Simulation summary

La solute at the Σ5(210)[001] STGB in bcc Mo (1 solute atom per 0.89 nm²) was studied in RPBE (remark: the same calculation in r2SCAN missed its lab check), where its segregation energy from a substitutional site in bulk Mo (negative if bound) (most stable site) equals -1.97 eV.